DFT results

| Compound | Space group | System | Method | Remark | γ_surf [J m⁻²] |
|---|---|---|---|---|---|
| HfCu2S2Se(001) surface | C2/m | d_slab = 13.3 Å | HSE06 | - | 0.33 |
| In3CuCa3Si2(10-10) surface | P-62m | d_slab = 12.5 Å | PET-OMat-S (machine-learned potential) | - | 0.79 |
| SrCa5O6 | C2/m | (010) surface, 5.1 Å film | rigid-ion Morse (force field) | - | 1.50 |
| ordered CdSn0.5Ge0.5As2(100) surface | I-42m | d_slab = 11.8 Å | LDA | doubtful: it includes the strain energy of another functional's geometry | 0.76 |